Computed values

NiGe2 (Cmce), interstitial C | r2SCAN | binding energy (BE) of one additional C atom -3.07 eV | relaxation volume of one C interstitial 11.6 Å3 | C-induced change in net cell magnetic moment (one atom added) 0.00 μB
tetragonal Ta2Pd9Ag (No. 139), interstitial C atom (C_{i}) | r2SCAN | binding energy (BE) of one additional C atom -1.35 eV | relaxation volume of one C interstitial 8.5 Å3 | C-induced change in net cell magnetic moment (one atom added) 0.00 μB
monoclinic Ba6La2Fe4O15 (No. 9), interstitial C atom (C_{i}) | r2SCAN+U | binding energy (BE) of one additional C atom -2.77 eV | relaxation volume of one C interstitial 12.7 Å3 | C-induced change in net cell magnetic moment (one atom added) -2 μB
cubic Ir2BeGa (No. 225), interstitial C atom (C_{i}) | MS2 | binding energy (BE) of one additional C atom -3.26 eV | relaxation volume of one C interstitial 7.9 Å3 | C-induced change in net cell magnetic moment (one atom added) 0.00 μB
orthorhombic Sc4Bi3Te (No. 65), interstitial C atom (C_{i}) | r2SCAN+rVV10 (remark: sensitive to the k-mesh) | binding energy (BE) of one additional C atom -2.09 eV
monoclinic Zr5O2N (No. 15), interstitial C atom (C_{i}) | r2SCAN | binding energy (BE) of one additional C atom 1.36 eV | relaxation volume of one C interstitial 3.2 Å3 | C-induced change in net cell magnetic moment (one atom added) 0.00 μB
triclinic Mg4ZrN4 (No. 2), interstitial C atom (C_{i}) | r2SCAN | binding energy (BE) of one additional C atom -2.85 eV | relaxation volume of one C interstitial 5.7 Å3 | C-induced change in net cell magnetic moment (one atom added) 0.00 μB
orthorhombic MnFeCo6 (No. 38), interstitial C atom (C_{i}) | r2SCAN | binding energy (BE) of one additional C atom -1.63 eV | relaxation volume of one C interstitial 6.3 Å3 | C-induced change in net cell magnetic moment (one atom added) -1.62 μB
ZrCuSiAs-type LaMnAsO, interstitial C atom (C_{i}) | r2SCAN | binding energy (BE) of one additional C atom -1.94 eV | relaxation volume of one C interstitial 1.4 Å3 | C-induced change in net cell magnetic moment (one atom added) 0.00 μB
orthorhombic ZnGa (No. 63), interstitial C atom (C_{i}) | r2SCAN (remark: for that concentration alone) | binding energy (BE) of one additional C atom -2.92 eV
monoclinic Sc3MoN4 (No. 13), interstitial C atom (C_{i}) | r2SCAN | binding energy (BE) of one additional C atom -3.83 eV | relaxation volume of one C interstitial 14.0 Å3 | C-induced change in net cell magnetic moment (one atom added) 2 μB
tetragonal La3Ni4P4O2 (No. 139), interstitial C atom (C_{i}) | PBEsol | binding energy (BE) of one additional C atom -1.17 eV | relaxation volume of one C interstitial 11.0 Å3 | C-induced change in net cell magnetic moment (one atom added) 0.00 μB